Compound & Space group & Case & Theory & Remark & Result \\
\hline
Fe & No. 229 & H$_{i}$, ferromagnetic, energetically preferred site, H with 4 Fe neighbors, H referenced to gas-phase H$_{2}$ & RPBE & - & E$_{sol}$ (no ZPE) 0.29 eV; heat of solution with zero-point correction 0.38 eV \\
C1 W2 & No. 162 & Co$_{C}$, most favorable crystallographically distinct site & RPBE on r²SCAN geometries & not checked against measurements & E$_{sol}$(Co), μ_Co = E$_{bulk}$(Co), μ$_{C}$ = E(diamond) 3.34 eV \\
an extra Zn atom in amorphous SiO2 with one OH group to six Si & - & charge 0, mean over cells' lowest sites & DD-PBE0 on r²SCAN geometries & not checked against measurements; the glass is a bond-switching model & solution energy relative to an isolated Zn atom -0.63 eV \\
Ru1 Ti1 & No. 221 & Mo$_{Ti}$, chemical-potential range limited by precipitation of the pure elements or by vacancies forming spontaneously, without other compounds as competing phases & RPBE on r²SCAN geometries & not checked against measurements & solution energy of Mo under Ru-rich conditions, relative to bulk Mo 0.43 eV; solution energy of Mo under Ti-rich conditions, relative to bulk Mo 1.91 eV \\
an extra Ru atom in amorphous W64B20N16 & - & relaxed from the largest voids, mean over sites & r²SCAN & not checked against measurements; a learned potential made the glass & E$_{sol}$ (ref. bulk Ru) 0.64 eV \\
Al1 Ru1 & No. 221 & C bound to the Ru vacancy, C coordination: 2 Al + 3 Ru, vacancy E$_{f}$ included, C ref.: CH$_{4}$ with H$_{2}$ evolved, Ru ref.: pure element & r²SCAN+rVV10 on rescaled r²SCAN geometries & not checked against measurements; a site further from the vacancy may bind it more & E$_{sol}$ (no ZPE) 4.30 eV; E$_{sol}$ incl. r2SCAN ZPE 3.76 eV \\
an extra Al atom in amorphous W4N & - & relaxed from the largest voids, mean over sites & r²SCAN & not checked against measurements; a learned potential made the glass & E$_{sol}$ (ref. bulk Al) 0.58 eV \\
Al2 Pt1 & No. 225 & O bound to the Pt vacancy, O coordination: 3 Al, incl. E$_{f}$(V_Pt) vs. elemental Pt, O source: H$_{2}$O, H$_{2}$ released & PBEsol on rescaled r²SCAN geometries & not checked against measurements & E$_{sol}$ (no ZPE) 2.35 eV; E$_{sol}$ incl. r2SCAN ZPE 2.12 eV \\
hydrogenated amorphous SiCN with 21 atomic percent hydrogen (simulated as Si$_{46}$N$_{32}$C$_{26}$H$_{28}$) & - & one Kr atom, most stable site in a single supercell, center 2.08 Å from the nearest unperturbed host atom, shortest guest–host distance d(Kr–H) = 2.63 Å & rev-vdW-DF2 on r²SCAN+rVV10 geometries & not checked against measurements; the glass is a bond-switching model; bonds of the glass change & incorporation energy E$_{inc}$ (free-gas reference, negative means bound) -0.28 eV \\
Ni1 Si1 & No. 62 & He$_{i}$, lowest-energy site, He coordinated by 4 Si and 6 Ni, relative to He gas & r²SCAN+rVV10 on rescaled r²SCAN geometries & not checked against measurements & E$_{sol}$ (no ZPE) 3.96 eV; E$_{sol}$ incl. r2SCAN ZPE 4.09 eV \\
SiO$_{2}$ glass & - & one CO molecule, most stable site in a single supercell, center 3.05 Å from the nearest unperturbed host atom, shortest guest–host distance d(C–O) = 2.99 Å & r²SCAN+rVV10 & not checked against measurements; a learned potential made the glass & incorporation energy E$_{inc}$ (free-gas reference, negative means bound) -0.28 eV; zero-point energy correction to the solution energy 0.03 eV \\
Rh atom dissolved interstitially in amorphous TaC & - & relaxed from the largest voids, site-averaged & r²SCAN & not checked against measurements; a learned potential made the glass; the glass settled further at some sites & E$_{sol}$ (ref. bulk Rh) -0.97 eV \\